At the rVV10 level, W3MoSe7Te [Cm] shows a hole effective mass mh* harmonically averaged over directions of 0.991 m_0.

At the rev-vdW-DF2 level, Mo4Se5S3 [Cm] (+1% uniaxial strain along [010], other dimensions held) shows a hole effective mass mh* harmonically averaged over directions of 0.896 m_0, an energy difference ΔE with respect to the unstrained lattice of 1.013 meV/atom and a stress along the uniaxial loading direction (positive for tension) of 1.841 GPa.

At the DFT (PBE) level, KLaTi2O6 [P4/mmm] (remark: doubtful) shows a hole effective mass mh* harmonically averaged over directions of 1.143 m_0.

According to DFT-LDA, ordered Mg0.25Zn0.75O [Pm] ([100], [001] shear strain component = +1.5%) has a hole effective mass mh* harmonically averaged over directions of 0.606 m_0, an energy difference ΔE with respect to the unstrained lattice of 0.311 meV/atom and a stress in shear of 0.579 GPa.

At the PBE+D3 level, Mg3Al2O6 [R3m] (remark: doubtful) shows a hole effective mass mh* harmonically averaged over directions of 3.040 m_0.

According to TPSS, PbCdTe2 [P3m1] (remark: doubtful) has a hole effective mass mh* harmonically averaged over directions of 0.519 m_0.

According to TASK, Ge3SiO8 [Cmmm] (+0.5% biaxial strain in the (001) plane) has a hole effective mass mh* harmonically averaged over directions of 1.321 m_0.

At the DFT (PBEsol) level, Li2TaNbO6 [R3] (+2.4% uniaxial strain along [0001]) shows a hole effective mass mh* harmonically averaged over directions of 1.825 m_0, an energy difference ΔE with respect to the unstrained lattice of 3.710 meV/atom and a stress along the uniaxial loading direction (positive for tension) of 5.038 GPa.

According to PW91, ordered Mg0.5Zn0.5Se [R3m] has a hole effective mass mh* harmonically averaged over directions of 0.324 m_0.

According to DFT-LDA, TlGeI3 [R3m] (remark: doubtful: the gap is so narrow that the bands may be inverted) has a hole effective mass mh* harmonically averaged over directions of 0.054 m_0.

According to rev-vdW-DF2, PtP2SnSe6 [C2] (uniaxial [001] strain of -1%) has a hole effective mass mh* harmonically averaged over directions of 1.766 m_0, an energy difference ΔE with respect to the unstrained lattice of 0.273 meV/atom and a stress along the uniaxial loading direction (positive for tension) of -0.286 GPa.

At the DFT (PBE) level, SbFeO3 [R3m] (uniaxial [0001] strain of +0.75%) shows a hole effective mass mh* harmonically averaged over directions of 1.607 m_0, a max. atomic spin moment ms of 3.740 μ_B, an energy difference ΔE with respect to the unstrained lattice of 0.150 meV/atom and a stress along the uniaxial loading direction (positive for tension) of 0.734 GPa.